crystal & symmetry & system & functional & remark & result & measured \\
\hline
cubic Sc$_3$ZnN & Pm-3m & - & GGA-PBEsol & - & polycrystalline longitudinal elastic wave velocity v$_l$ 7.186 km/s; transverse sound velocity v$_t$ of the polycrystalline aggregate 4.359 km/s; Debye temperature derived from elastic moduli 563.3 K & - \\
cubic Ba$_2$ScAsO$_6$ & Fm-3m & - & SOGGA & doubtful & directionally averaged hole effective mass (harmonic mean) 1.219 m₀ & - \\
trigonal Ti$_4$CAs$_2$N & P-3m1 & - & GGA-PBEsol & - & lowest optical phonon frequency at Γ (imaginary shown as negative) 125.9 cm-1; phonon resistivity ρ$_{ph}$ perpendicular to c at T = 300 K 40.63 μΩ·cm; phonon-limited resistivity along the c axis at 300 K 36.74 μΩ·cm; λ$_e$-ph 0.468; electronic mean free path at T = 300 K 4.541 nm & - \\
HfPdCuIn & F-43m & - & PET-OMat-S (machine-learned potential) & - & cell volume per atom 17 Å^3/atom & - \\
Ta3W2V & P4/mmm & - & r2SCAN meta-GGA & - & cell volume per atom 16 Å^3/atom & - \\
tetragonal Ag$_2$CuAsS$_4$ & I-4 & - & r2SCAN meta-GGA & - & electron effective mass m* 0.13 m₀ & - \\
cubic V$_3$PdN & Pm-3m & - & PET-MAD-S 1.6 (machine-learned potential) & - & arithmetic mean of the Voigt and Reuss shear moduli 52.89 GPa; aggregate Young's modulus Y (VRH) 146.4 GPa; elastic modulus C$_{11}$ 322.0 GPa; elastic modulus C$_{12}$ 153.7 GPa; elastic modulus C$_{44}$ 38.41 GPa; Poisson's ratio (Hill) 0.384 & - \\
tetradymite-type Bi$_2$Te$_2$Se & - & +5.4% shear deformation between [11-20] and [1-100] & r2SCAN+D3(BJ) & - & theoretical direct band gap 0.417 eV & unstrained Bi2Te2Se (R-3m): band gap = 0.3 eV \\